monoclinic HfO2 [P21/c], oxygen vacancy defect paired with a sulfur substitutional on oxygen (Vac_O–S_O), first O site 3-coordinate by Hf, mean 2.08 Å, second O site 3-coordinate by Hf, mean 2.08 Å, spin-only moments 1 μB (charge +3) and 0 μB (charge +2), charge +3 in a higher-lying local minimum by hybrid DFT (HSE06) (remark: it has rearranged away from the named sites; one charge is never the lowest (negative U); such values missed their lab check) -> reorganisation energy λ for q = +3, starting at the q = +2 equilibrium geometry 0.98 eV, S (q = +3, from the q = +2 geometry) 32, ħΩ (charge +3, +3/+2 configuration coordinate) 25 meV, reorganisation energy λ for q = +2, starting at the q = +3 equilibrium geometry 1.24 eV, S (q = +2, from the q = +3 geometry) 38, ħΩ (charge +2, +3/+2 configuration coordinate) 28 meV